DFT results

When Co at the Σ11 (113)[1-10] symmetric tilt grain boundary of fcc Rh (A = 0.84 nm² per solute) is calculated with DFT-r2SCAN (remark: this method missed its lab check), the solute binding energy at the most stable site relative to a substitutional site in bulk Rh, negative if bound is -0.09 eV.